RPBE predicts that a (100) slab of As2 Mn1 Y1 (P4/nmm, tetragonal) (7.7 Å slab) (remark: doubtful: it includes the strain energy of another functional's geometry) has an E_surf of 1.1 J/m^2.
DFT (LDA) predicts that the (010) surface of Cu2SnS3 (Cc) (16.9 Å film) has an E_surf of 0.6 J/m^2.